First-principles data

At the r2SCAN + transition-state theory with a kT/h prefactor level, an N dangling bond (backed by three Si) near the interface of Si3N4 on Si(111) (5.2 Å into the amorphous Si3N4 from interface 1, total charge 0, reaction: N-H + H′2 → N-H′ + HH′) (remark: one path at one site in one model; not checked against measurements) shows a log10 of the zero-point-corrected forward rate per second (at 125 °C) of -4.9, a log10 of the zero-point-corrected forward rate per second (at 400 °C) of 2.6, a log10 of the zero-point-corrected reverse rate per second (at 125 °C) of -4.9 and a log10 of the zero-point-corrected reverse rate per second (at 400 °C) of 2.6.

At the r2SCAN + transition-state theory with a kT/h prefactor level, a regular In–O bond near the Al2O3/cation-terminated In0.5Ga0.5As(001) interface (0.5 Å into the amorphous Al2O3 from interface 1, the upper cation-terminated (001) face of In0.5Ga0.5As against Al2O3, total charge 0, reaction: among the atoms of In-O + H2, a step that breaks As-In, As-In, Ga-O, In-O and H-H and forms In-O, In-O, Ga-H and O-H) (remark: one path at one site in one model; a more direct path may be much lower; not checked against measurements) shows a log10 of the zero-point-corrected forward rate per second (at 125 °C) of 6.6 and a log10 of the zero-point-corrected forward rate per second (at 400 °C) of 9.4.

According to HISS + transition-state theory with a kT/h prefactor, an O vacancy near the interface of GeO2 on Ge(001) (0.6 Å into the amorphous GeO2 from interface 1, total charge 0, reaction: among the atoms of Ge-Ge + NH3, a step that breaks N-H and forms Ge-H) (remark: one path at one site in one model; a more direct path may be much lower; an end point may not be fully relaxed; the path dips below its start; not checked against measurements) has a log10 of the zero-point-corrected forward rate per second (at 125 °C) of 10.7 and a log10 of the zero-point-corrected forward rate per second (at 400 °C) of 11.8.

At the HSE06 + transition-state theory with a kT/h prefactor level, an O vacancy near the interface of HfO2/SiO2 on Si(110) (0.5 Å into the amorphous SiO2 from interface 1, the upper (110) face of Si against SiO2, total charge +1, reaction: among the atoms of Si-H-Si, a step that breaks Si-H and forms Si-Si and O-H) (remark: one path at one site in one model; a more direct path may be much lower; more than one step, with one saddle converged; not checked against measurements) shows a log10 of the zero-point-corrected forward rate per second (at 125 °C) of -5.5 and a log10 of the zero-point-corrected forward rate per second (at 400 °C) of 2.2.

At the RPBE + transition-state theory with a kT/h prefactor level, a near-interface Ga dangling bond backed by three N, HfO2 on GaN(0001) (0.7 Å into the GaN from interface 1, the Ga face, (0001), of GaN against HfO2, total charge 0, reaction: Ga• + HF → Ga-F + H) (remark: one path at one site in one model; the released atom ends up bonded, not free; not checked against measurements) shows a log10 of the zero-point-corrected forward rate per second (at 125 °C) of 4.6 and a log10 of the zero-point-corrected forward rate per second (at 400 °C) of 8.2.

According to RPBE + transition-state theory with a kT/h prefactor, a Si dangling bond (backed by two Si and one Ge, a centre of the Pb family) near the interface of SiO2 on Si0.75Ge0.25(001) pseudomorphic to Si (0.9 Å into the Si0.75Ge0.25 from interface 1, total charge 0, reaction: Si-H + H2S → Si-SH + H2) (remark: one path at one site in one model; the reactants have a lower arrangement; not checked against measurements) has a log10 of the zero-point-corrected forward rate per second (at 125 °C) of 1.0 and a log10 of the zero-point-corrected forward rate per second (at 400 °C) of 6.1.

At the RPBE + transition-state theory with a kT/h prefactor level, an N dangling bond bonded to three Ga in the Al2SiO5/GaN(0001) interfacial region (1.0 Å into the GaN from interface 2, the N face, (000-1), of GaN against Al2SiO5, total charge 0, reaction: N-H → bare N + H on a nearby anion) (remark: one path at one site in one model; not checked against measurements) shows a log10 of the zero-point-corrected forward rate per second (at 125 °C) of -9.3 and a log10 of the zero-point-corrected forward rate per second (at 400 °C) of 0.0.

According to HSE06 + transition-state theory with a kT/h prefactor, silicon dangling bond with two Si neighbors and one O neighbor, near the interface between Si(001) and Al2O3 (0.6 Å into the Si from interface 1, the upper (001) face of Si against Al2O3, total charge 0, reaction: Si-H + NH3 → Si-NH2 + H2) (remark: one path at one site in one model; the bonds that change differ from those named; not checked against measurements) has a log10 of the zero-point-corrected forward rate per second (at 125 °C) of 0.5 and a log10 of the zero-point-corrected forward rate per second (at 400 °C) of 5.8.

At the HSE06 + transition-state theory with a kT/h prefactor level, a Si dangling bond (backed by two O and one Si) near the interface of SiO2 on Si(110) (1.4 Å into the amorphous SiO2 from interface 1, total charge 0, reaction: Si-F + H2O → Si-OH + HF) (remark: one path at one site in one model; a route with other bond changes is lower; not checked against measurements) shows a log10 of the zero-point-corrected forward rate per second (at 125 °C) of -9.0 and a log10 of the zero-point-corrected forward rate per second (at 400 °C) of 0.2.

According to HSE06 + transition-state theory with a kT/h prefactor, an O vacancy near the interface of a SiO2 layer on the polar faces of GaN (1.1 Å into the amorphous SiO2 from interface 2, the N face, (000-1), of GaN against SiO2, total charge 0, reaction: Si-Si + H2O → Si-OH + H-Si) (remark: one path at one site in one model; the bonds that change differ from those named; not checked against measurements) has a log10 of the zero-point-corrected forward rate per second (at 125 °C) of -11.9, a log10 of the zero-point-corrected forward rate per second (at 400 °C) of -1.5, a log10 of the zero-point-corrected reverse rate per second (at 125 °C) of -7.8 and a log10 of the zero-point-corrected reverse rate per second (at 400 °C) of 0.9.

At the RPBE + transition-state theory with a kT/h prefactor level, a Si₂Ge≡Ge• centre near the SiO2/relaxed Si0.5Ge0.5(001) interface (0.5 Å into the Si0.5Ge0.5 from interface 2, total charge 0, reaction: Ge-H + HCl → Ge-Cl + H2) (remark: one path at one site in one model; the start differs between HSE06 and r2SCAN; not checked against measurements) shows a log10 of the zero-point-corrected forward rate per second (at 125 °C) of 7.4 and a log10 of the zero-point-corrected forward rate per second (at 400 °C) of 9.9.

According to r2SCAN+rVV10 + transition-state theory with a kT/h prefactor, a normal Si-O bond in the near-interface region of the Si4O5N2/Si(001) stack (1.3 Å into the Si from interface 2, total charge 0, reaction: Si-O + H2 → Si-H + H-O) (remark: one path at one site in one model; not checked against measurements) has a log10 of the zero-point-corrected forward rate per second (at 125 °C) of -1.0, a log10 of the zero-point-corrected forward rate per second (at 400 °C) of 4.9, a log10 of the zero-point-corrected reverse rate per second (at 125 °C) of 1.0 and a log10 of the zero-point-corrected reverse rate per second (at 400 °C) of 6.1.